DFT results

Pt5SnP in P4/mmm, (100) surface, ending in Pt2Sn over Pt3P / DFT-r2SCAN / work function 4.49 eV